Co-Ni-Al compound CoNiAl2 (space group P4/mmm)
functional: GGA-PBE
DOS within ~0.2 eV of EF: 0.604 states/eV per atom
⟨vF⟩: 3.575 10⁵ m/s

cadmium iron telluride CdFeTe2 (space group P-4m2), +2% equibiaxial strain in (001)
functional: GGA-PBEsol
maximum site-projected spin moment: 3.141 μ_B